DFT results

| crystal | case | functional | remark | result |
|---|---|---|---|---|
| bare (110)-oriented GaAs substrate | etch step *GaCl + Cl2(g) → *GaCl-Cl + Cl (on 1 As), where Cl is shared with Ga (Cl2 splitting its Cl-Cl bond; once the site has reacted with 1 Cl2), A_cell = 1.35 nm² | r2SCAN+rVV10 | - | shift in the cell's outward dipole moment in the adsorbed-product state, referenced to the surface before the step -0.02 e Å |
| bromine-passivated Ge(100)-2×1 surface with one bromine atom on each dimer atom | etch step H(g) → H (on the site's neighbour Ge), with the surface's Ge-Ge parted (the first reaction of H• near the Ge-Ge back bond of (*Ge)2(*GeBr)GeBr), A_cell = 1.28 nm² | r2SCAN+rVV10 | the saddle may be that of another motion | difference in outward supercell dipole between the transition state and the starting surface (TS minus surface) 0.00 e Å; Hirshfeld charge of the reacting Ge in the TS -0.01 e; Hirshfeld charge of the reacting H in the TS -0.04 e |
| α-cristobalite SiO2(101) with 4.9 single silanols per nm² | etch step (*CH2)Si(CH3)3 + HF(g) + NH3(g) → *CH3 + NH3(g) + SiF(CH3)3(g) (HF breaking the last Si-C back bond, with NH3 as the proton's relay), 1.63 nm² cell | r2SCAN+rVV10 | - | change in supercell dipole along the outward surface normal, from the pre-reaction surface to the post-reaction surface free of gaseous products -0.01 e Å |
| bare surface of amorphous InGaZnO4 | reaction N2H4 → NHNH2* + H* (dissociative adsorption), A_cell = 1.16 nm² | r2SCAN+rVV10 | one patch of a glass that a learned potential made | Δμ⊥ of the cell (outward), products adsorbed relative to the surface before the step 0.80 e Å |
| Br-terminated Si(111) (one Br per surface Si atom) | etch step (*Si)3SiBr + HCl(g) → (*Si)2SiBrCl + *SiH (HCl breaking the Si-Si back bond), A_cell = 1.15 nm² | r2SCAN+rVV10 | - | difference in outward supercell dipole between the transition state and the starting surface (TS minus surface) -0.04 e Å; Hirshfeld charge of the reacting Cl in the TS -0.08 e; Hirshfeld charge of the reacting H in the TS -0.03 e; shift in the cell's outward dipole moment in the adsorbed-product state, referenced to the surface before the step 0.00 e Å |
| hydroxylated monoclinic HfO2(-111), with 2.3 terminal OH and 2.3 bridging OH per nm² | reaction O-H* + BBr3 → O-BBr2* + HBr (first ligand exchange), 1.31 nm² cell | r2SCAN+rVV10 | the saddle covers only a later part of the step | transition-state shift in the cell's outward dipole with respect to the surface before the reaction step -0.33 e Å |
| β-Si3N4(0001) at surface densities of 6.0 F nm⁻² and 6.0 NH nm⁻² | etch step (*N)2(*NH)SiF + HCl(g) → (*N)(*NH)SiClF + *NH (HCl breaking the Si-N back bond (to *N)), A_cell = 1.50 nm² | r2SCAN+rVV10 | - | shift in the cell's outward dipole moment in the adsorbed-product state, referenced to the surface before the step -0.07 e Å |
| bixbyite Y2O3(111) with a fluorinated surface holding 9.3 F per nm² | etch step *YF2 + HF(g) → *YF2-F + H (on 1 O) (HF splitting its H-F bond), initial-state d(Y–O) = 2.20, 2.22, 2.28, 2.33 Å, d(Y–F) = 2.29, 2.38 Å, 1.94 nm² surface cell | r2SCAN+rVV10 | the surface has many forms, and lower ones may exist | shift in the cell's outward dipole moment in the adsorbed-product state, referenced to the surface before the step -0.35 e Å |
| amorphous Si2N2O with 1.7 NH2, 3.4 OH and 3.4 NH per nm² | etch step (*NH)(*O)SiF2 + HCl(g) → (*NH)SiClF2 + *OH (HCl breaking the Si-O back bond; once the site has reacted with 1 HF), at the Si that starts bonded to F at 1.58, F at 1.60, O at 1.62 and N at 1.68 Å, whose 1.62 Å bond breaks, 1.18 nm² cell | r2SCAN+rVV10 | its edge-sharing tetrahedra may be unusually reactive; one patch of a glass that a learned potential made; one site of one small amorphous model; the surface is metastable, as it has a lower form | shift in the cell's outward dipole moment in the adsorbed-product state, referenced to the surface before the step -0.56 e Å |